First-principles data

Crystal; Space group; Method; Formation energy referenced to the Cm phases of AgZnGaS3 and AgZnInS3 [meV per atom]
ordered AgZnIn0.5Ga0.5S3; P1, triclinic; DFT (LDA); 2.050